Calculated properties

orthorhombic Cd4 Pd1 Sr1 (Pmma, #51), (2 1 2) face by r²SCAN -> WF 3.5 eV
Pb2Zr3S8 (C2/m) by r²SCAN -> mass per unit volume 4.71 g/cm^3, energy above the convex hull of competing phases 24 meV/atom, crystal binding energy relative to isolated atoms 5.00 eV atom⁻¹
perovskite gadolinium scandium oxide by r²SCAN -> rigidity modulus 89 GPa, Young's modulus 228 GPa
orthorhombic Al1 La3 O6 (Cmc21, #36) by HSE06 -> calculated smallest direct gap 5.87 eV, calculated energy gap including spin-orbit interaction 5.82 eV
orthorhombic lanthanum lutetium oxide (LaLuO3) (Pnma, #62), (1 0 0) face by HSE06, as a correction to r2SCAN -> HSE06 ionization potential 6.45 eV, depth of the HSE06 conduction band minimum below the vacuum level 0.08 eV
trigonal barium metatantalate (BaTa2O6) (P-31m, #162) by r2SCAN+U, at the ground state's structure -> estimated energy of the trivalent cerium 5d state below the bottom of the conduction band 0.78 eV
rhombohedral Cd3 In1 Sb1 Te3 (R3m, #160) by r2SCAN+rVV10 -> heat of formation -0.4 eV atom⁻¹
triclinic Be8 Cd31 Rh1 Te40 (P1, #1) by r2SCAN+rVV10 -> heat of formation -0.5 eV atom⁻¹
CaCdSe2 (P-4m2) by r2SCAN+rVV10 -> total magnetic moment per atom 0.0 Bohr magnetons per atom
Ca3SnTe4 (R-3m) by r2SCAN+rVV10 -> mass per unit volume 4.82 g/cm^3, energy above the convex hull of competing phases 25 meV/atom, crystal binding energy relative to isolated atoms 3.99 eV atom⁻¹
tetragonal potassium azide by an optimally tuned hybrid (PBE-based) -> calculated E_g,dir − E_g,fund (OT hybrid functional) 0.00 eV, tuned SR EXX fraction 42.7 %, ⟨r²⟩ − ⟨r⟩² of the Wannier function used for tuning 2.40 Å²
MnCo5Al4 (P4/mmm) by r²SCAN (remark: the magnetic order is undecided) -> total magnetic moment per atom 0.5 Bohr magnetons per atom
cubic ordered Mg0.75Zn0.25O (Pm-3m, #221), ion: Mn2+, site: Zn by r2SCAN+U, scaled to measurement -> r²SCAN+U emission energy E_em of Mn²⁺ 1.659 eV
orthorhombic B4 Ti1 W3 (Pmm2, #25), (0 1 1) face, slab: large by RPBE -> E_ads(O) from RPBE -2.378 eV
cubic Bi1 O1 Y3 (Pm-3m, #221) by r2SCAN+rVV10 -> mass per unit volume 7.47 g/cm^3, energy above the convex hull of competing phases 291 meV/atom, crystal binding energy relative to isolated atoms 5.18 eV atom⁻¹, density of states at the Fermi energy 0.91 per eV per atom
orthorhombic Cu3 Ni9 Ta4 (Pmm2, #25) by PBEsol -> total magnetic moment per atom 0.0 Bohr magnetons per atom